| formula | case | theory | remark | result |
|---|---|---|---|---|
| InGaZnO4 (amorphous, low density, 5.24 g/cm³) | O atom (bonded to 3 In and 1 Ga; 3.27 Å from the defect) at interstitial H (charge -1; as a hydroxyl; nearest metals Zn at 2.4 Å, In at 2.7 Å, Zn at 2.8 Å, In at 2.9 Å and In at 2.9 Å) | r2SCAN | such values missed their lab check; a learned potential made the glass; it may ionize in a larger cell; metals trap two of the electrons, and in HSE06 such forms are almost never as stable as charge +1 | ¹⁷O quadrupole coupling C_Q (eQV_zz/h) 2.46 MHz; asymmetry parameter η of the electric field gradient tensor 0.42 |
| amorphous In-Ga-Zn-O (In:Ga:Zn = 1:3:2) | O atom (bonded to 2 Ga and 1 Zn; 2.59 Å from the defect) at an O vacancy holding one H (charge +1; as H on metal; the missing O was bonded to 1 In and 3 Ga; nearest metals Ga at 1.6 Å, Ga at 2.3 Å, In at 2.4 Å, Ga at 2.5 Å and Ga at 3.1 Å) | r2SCAN | such values missed their lab check; a learned potential made the glass; the sign means little, as η is near 1 | ¹⁷O quadrupole coupling C_Q (eQV_zz/h) -5.58 MHz; asymmetry parameter η of the electric field gradient tensor 0.91 |
| amorphous In-Ga oxide (In:Ga = 3:1) | O atom (bonded to 4 In at 2.07 to 2.30 Å), defect-free, quenched sample 1 | LAK on r2SCAN geometries | such values missed their lab check; a learned potential made the glass | ¹⁷O quadrupole coupling C_Q (eQV_zz/h) 3.16 MHz |
| amorphous In-Ga-Zn-O (In:Ga:Zn = 1:2:1) | O atom (bonded to 1 In and 2 Ga; 3.25 Å from the defect) at interstitial H (charge +1; as a hydroxyl; nearest metals Ga at 2.4 Å, In at 2.6 Å, In at 2.7 Å, In at 2.9 Å and In at 3.0 Å) | LAK on r2SCAN geometries | such values missed their lab check; a learned potential made the glass | ¹⁷O quadrupole coupling C_Q (eQV_zz/h) 4.10 MHz |
| amorphous In-Ga-Zn-O (In:Ga:Zn = 4:2:3) | O atom (of a hydroxyl; neighbours In at 2.14 Å (which has 6 O), In at 2.20 Å (6 O); H at 0.983 Å; 0.98 Å from the defect) at interstitial H (charge -1; as a hydroxyl; nearest metals Zn at 2.5 Å, In at 2.5 Å, In at 2.5 Å, In at 2.7 Å and Zn at 2.9 Å) | r2SCAN | such values missed their lab check; a learned potential made the glass; it may ionize in a larger cell; metals trap two of the electrons, and in HSE06 such forms are almost never as stable as charge +1; the sign means little, as η is near 1 | ¹⁷O quadrupole coupling C_Q (eQV_zz/h) 6.20 MHz; asymmetry parameter η of the electric field gradient tensor 0.78 |
| amorphous In-Ga-Zn-O (In:Ga:Zn = 2:1:2) | O atom (neighbours Ga at 1.79 Å (which has 4 O), In at 2.09 Å (5 O), In at 2.13 Å (5 O); 2.31 Å from the defect) at an O vacancy holding one H (charge +1; as H on metal; the missing O was bonded to 2 In, 1 Ga and 1 Zn; nearest metals Zn at 1.9 Å, In at 2.2 Å, Ga at 2.4 Å, In at 2.6 Å and Zn at 3.1 Å) | r2SCAN | such values missed their lab check; a learned potential made the glass | ¹⁷O quadrupole coupling C_Q (eQV_zz/h) 4.78 MHz; asymmetry parameter η of the electric field gradient tensor 0.49 |
| In-Ga-O in the amorphous phase (In:Ga at. ratio 2:1) | O atom (bonded to 3 In and 1 Ga; 3.30 Å from the defect) at interstitial H (charge -1; as a hydroxyl; nearest metals Ga at 2.4 Å, In at 2.6 Å, In at 2.6 Å, Ga at 2.8 Å and In at 2.9 Å) | HSE06 on r2SCAN geometries | such values missed their lab check; a learned potential made the glass; metals trap two of the electrons, and in HSE06 such forms are almost never as stable as charge +1 | ¹⁷O quadrupole coupling C_Q (eQV_zz/h) -2.84 MHz |
| amorphous In-Ga-Zn oxide (In:Ga:Zn = 1:1:2) | O atom (neighbours Ga at 1.95 Å (which has 4 O), In at 2.08 Å (6 O), In at 2.12 Å (5 O), Zn at 2.43 Å (4 O); 2.47 Å from the defect) at interstitial H (charge -1; as H on metal; nearest metals Zn at 1.7 Å, Ga at 1.7 Å, Zn at 2.9 Å, Zn at 3.0 Å and In at 3.3 Å) | r2SCAN | such values missed their lab check; a learned potential made the glass; usually not the lowest form at this charge; includes a lasting rearrangement of the glass | ¹⁷O quadrupole coupling C_Q (eQV_zz/h) 3.28 MHz; asymmetry parameter η of the electric field gradient tensor 0.49 |
| amorphous In-Ga-Zn oxide (In:Ga:Zn = 2:1:1) | O atom (bonded to 1 In and 3 Zn; to 1 In and 4 Zn without the defect; 3.08 Å from the defect) at an O vacancy holding one H (charge -1; as H on metal; the missing O was bonded to 2 In and 1 Ga; nearest metals In at 1.9 Å, Ga at 2.1 Å, In at 2.3 Å, Zn at 2.7 Å and Zn at 3.2 Å) | LAK on r2SCAN geometries | such values missed their lab check; a learned potential made the glass; it may ionize in a larger cell; metals trap two of the electrons, and in HSE06 such forms are almost never as stable as charge +1 | ¹⁷O quadrupole coupling C_Q (eQV_zz/h) 1.57 MHz |
| amorphous In-Ga-Zn-O (In:Ga:Zn = 5:1:3) | O atom (bonded to 2 In and 2 Zn; 3.44 Å from the defect) at an O vacancy (charge 0; the missing O was bonded to 3 In and 1 Zn; nearest metals Zn at 1.6 Å, In at 2.0 Å, In at 2.2 Å, In at 2.4 Å and In at 3.6 Å) | HSE06 on r2SCAN geometries | such values missed their lab check; a learned potential made the glass; it may ionize in a larger cell | ¹⁷O quadrupole coupling C_Q (eQV_zz/h) 3.33 MHz |
| amorphous form of Ga2O3 | O atom (bonded to 3 Ga; 3.59 Å from the defect) at an O vacancy holding two H (charge +2; as one H on metal and a hydroxyl; the missing O was bonded to 3 Ga; nearest metals Ga at 1.8 Å, Ga at 1.9 Å, Ga at 2.2 Å, Ga at 2.8 Å and Ga at 2.9 Å) | r2SCAN | such values missed their lab check; a learned potential made the glass | ¹⁷O quadrupole coupling C_Q (eQV_zz/h) -3.26 MHz; asymmetry parameter η of the electric field gradient tensor 0.74 |
| In-Zn-O in the amorphous phase (In:Zn at. ratio 1:2) | O atom (bonded to 4 In; 3.15 Å from the defect) at interstitial H (charge +1; as a hydroxyl; nearest metals Zn at 2.4 Å, Zn at 2.6 Å, Zn at 2.6 Å, In at 2.7 Å and In at 2.8 Å) | HSE06 on r2SCAN geometries | such values missed their lab check; a learned potential made the glass | ¹⁷O quadrupole coupling C_Q (eQV_zz/h) 5.03 MHz |
| amorphous In-Ga-Zn-O (In:Ga:Zn = 5:1:6) | O atom (bonded to 3 In and 1 Zn; 3.32 Å from the defect) at an O vacancy (charge +2; the missing O was bonded to 2 In and 1 Zn; nearest metals Zn at 2.1 Å, In at 2.4 Å, In at 2.4 Å, Zn at 3.0 Å and In at 3.3 Å) | HSE06 on r2SCAN geometries | such values missed their lab check; a learned potential made the glass; includes a lasting rearrangement of the glass | ¹⁷O quadrupole coupling C_Q (eQV_zz/h) 1.91 MHz |
| amorphous In-Ga-Zn-O (In:Ga:Zn = 2:3:1) | O atom (bonded to 2 In, 1 Ga and 1 Zn; 3.51 Å from the defect) at interstitial H (charge +1; as a hydroxyl; nearest metals Ga at 2.6 Å, Zn at 2.6 Å, Ga at 2.6 Å, Ga at 2.9 Å and Ga at 3.3 Å) | LAK on r2SCAN geometries | such values missed their lab check; a learned potential made the glass | ¹⁷O quadrupole coupling C_Q (eQV_zz/h) -2.63 MHz |
| In-Ga-O in the amorphous phase (In:Ga at. ratio 1:1) | O atom (bonded to 1 In and 2 Ga; 2.47 Å from the defect) at interstitial H (charge +1; as a hydroxyl; nearest metals Ga at 2.4 Å, In at 2.6 Å, Ga at 2.9 Å, In at 3.0 Å and In at 3.2 Å) | HSE06 on r2SCAN geometries | such values missed their lab check; a learned potential made the glass | ¹⁷O quadrupole coupling C_Q (eQV_zz/h) 4.70 MHz |
| amorphous form of In2O3 | O atom (bonded to 4 In; 2.74 Å from the defect) at an O vacancy (charge +2; the missing O was bonded to 4 In; nearest metals In at 2.3 Å, In at 2.5 Å, In at 2.5 Å, In at 2.6 Å and In at 3.1 Å) | HSE06 on r2SCAN geometries | such values missed their lab check; a learned potential made the glass | ¹⁷O quadrupole coupling C_Q (eQV_zz/h) -2.51 MHz |
| amorphous In-Ga-Zn oxide (In:Ga:Zn = 1:3:6) | O atom (bonded to 2 Ga and 1 Zn; 3.51 Å from the defect) at interstitial H (charge +1; as a hydroxyl; nearest metals Zn at 2.4 Å, Zn at 2.5 Å, Zn at 2.5 Å, Zn at 2.6 Å and Ga at 2.8 Å) | LAK on r2SCAN geometries | such values missed their lab check; a learned potential made the glass | ¹⁷O quadrupole coupling C_Q (eQV_zz/h) 4.57 MHz |
| In-Zn-O in the amorphous phase (In:Zn at. ratio 1:5) | O atom (bonded to 1 In and 3 Zn; 3.03 Å from the defect) at an O vacancy holding one H (charge -1; as H on metal; the missing O was bonded to 3 In; nearest metals In at 2.1 Å, In at 2.1 Å, In at 2.3 Å, In at 3.5 Å and Zn at 3.5 Å) | HSE06 on r2SCAN geometries | such values missed their lab check; a learned potential made the glass; it may ionize in a larger cell; metals trap two of the electrons, and in HSE06 such forms are almost never as stable as charge +1; the sign means little, as η is near 1 | ¹⁷O quadrupole coupling C_Q (eQV_zz/h) 1.42 MHz |
| amorphous In-Ga-Zn oxide (In:Ga:Zn = 2:2:1) | O atom (bonded to 1 In, 1 Ga and 1 Zn at 1.89 to 2.12 Å) (the higher in coupling of 2 such), defect-free, quenched sample 6 | r2SCAN | such values missed their lab check; a learned potential made the glass | ¹⁷O quadrupole coupling C_Q (eQV_zz/h) 6.04 MHz; asymmetry parameter η of the electric field gradient tensor 0.49 |
| amorphous In-Ga-Zn oxide (In:Ga:Zn = 10:1:1) | O atom (bonded to 3 In; 3.79 Å from the defect) at interstitial H (charge -1; as H on metal; nearest metals In at 1.8 Å, In at 2.7 Å, In at 2.7 Å, In at 3.1 Å and In at 3.1 Å) | HSE06 on r2SCAN geometries | such values missed their lab check; a learned potential made the glass; usually not the lowest form at this charge | ¹⁷O quadrupole coupling C_Q (eQV_zz/h) 5.13 MHz |
| Ga-Zn-O in the amorphous phase (Ga:Zn at. ratio 1:5) | O atom (bonded to 3 Zn at 1.84 to 1.93 Å), quenched structure 2, no defects | HSE06 on r2SCAN geometries | such values missed their lab check; a learned potential made the glass | ¹⁷O quadrupole coupling C_Q (eQV_zz/h) 4.63 MHz |
| amorphous In-Ga-Zn-O (In:Ga:Zn = 4:1:1) | O atom (bonded to 3 In; 3.15 Å from the defect) at interstitial H (charge -1; as H on metal; nearest metals In at 1.8 Å, In at 2.0 Å, In at 2.9 Å, In at 3.0 Å and Ga at 3.0 Å) | HSE06 on r2SCAN geometries | such values missed their lab check; a learned potential made the glass; usually not the lowest form at this charge | ¹⁷O quadrupole coupling C_Q (eQV_zz/h) 5.19 MHz |